Calculated properties

formula; case; theory; remark; result
AlN(0001) with 3/4 ML of F (1 ML = one per top-layer Al atom); In atom (bonded to 2 C, and to F of the surface) of intact adsorbed InMe3, adsorbed at a surface density of 1.00 × 10¹⁴ per cm²; r2SCAN ΔSCF on r2SCAN+rVV10 geometries; "not checked against measurements; the slab has an unscreened polarization field; partly dissociated, with a bond stretched by over 18%; at best metastable, as a reacted form is lower; a bond of the surface opens"; "In 3d5/2 BE shift (ref. In with 3 C neighbors in InMe3 gas) 1.73 eV; In 3d5/2 core-level shift, initial-state term, relative to In with 3 C neighbors in gaseous In(CH3)3 2.78 eV; final-state part of the In 3d5/2 CLS vs. In bonded to 3 C in gas-phase trimethylindium -1.05 eV"
hydroxylated bixbyite In2O3(111), with 3.4 bridging OH per nm²; "surface In atom (bonded to 5 O, and to N of the adsorbate; 1.3 Å below the adsorbate-free surface's top heavy atom) beside the adsorbed product of the step O-H* + SiH2(NEt2)2 → O-SiH2(NEt2)* + HNEt2, coverage 0.56 per nm²"; r2SCAN ΔSCF on r2SCAN+rVV10 geometries; "its lab check passed, but had no case like this; the product may have lower forms"; "ΔEB(In 3d5/2) relative to the substrate line 0.20 eV; initial-state part of BE(In 3d5/2) − BE(substrate In 3d5/2) 0.21 eV; In 3d5/2 XPS shift due to final-state effects, measured from the substrate's own peak -0.01 eV"
bare InAs(110); "surface In atom (bonded to 3 As, and to N of the adsorbate; 0.2 Å below the adsorbate-free surface's top heavy atom) beside the adsorbed product of the step NH3 → NH2* + H* (NH3 dissociates at a bond to H), coverage 0.64 per nm²"; r2SCAN ΔSCF on r2SCAN+rVV10 geometries; "its lab check passed, but had no case like this; the product may have lower forms"; "ΔEB(In 3d5/2) relative to the substrate line -0.30 eV; initial-state part of BE(In 3d5/2) − BE(substrate In 3d5/2) -0.62 eV; In 3d5/2 XPS shift due to final-state effects, measured from the substrate's own peak 0.32 eV"
bare InP (110) substrate; "surface In atom (bonded to 3 P, and to N of the adsorbate; 0.3 Å below the adsorbate-free surface's top heavy atom) beside intact adsorbed SiMe3(NMe2), adsorbed at a surface density of 0.68 × 10¹⁴ per cm²"; PBEsol ΔSCF on r2SCAN+rVV10 geometries; its lab check passed, but had no case like this; ΔEB(In 3d5/2) relative to the substrate line 0.04 eV
ruthenium (0001) bearing a complete H adlayer in the fcc positions; In atom (bonded to 3 Cl, and to Ru of the surface) of intact adsorbed InCl3, adsorbed at a surface density of 0.99 × 10¹⁴ per cm²; r2SCAN ΔSCF on r2SCAN+rVV10 geometries; not checked against measurements; "XPS chemical shift of In 3d5/2 vs. In bonded to 3 Cl in InCl3(g) (adsorbate-free surface work function added) -4.18 eV; initial-state In 3d5/2 binding energy shift (vs. In bound to 3 Cl in gaseous InCl3, work function of the adsorbate-free surface added) -1.64 eV; final-state (FS) term of the In 3d5/2 CLS (ref. In bound to 3 Cl in InCl3 gas, adsorbate-free surface WF added) -2.54 eV"
hydroxylated alpha-phase Al2O3 (0001) with 15.3 × 10¹⁴ bridging OH groups per cm²; In atom (bonded to 3 I, and to 3 O of the surface) of intact adsorbed InI3, adsorbed at a surface density of 0.73 × 10¹⁴ per cm²; HSE06 ΔSCF on r2SCAN+rVV10 geometries; not checked against measurements; In 3d5/2 XPS peak shift in binding energy, referenced to In with 3 bonded I neighbours in InI3 vapour -3.28 eV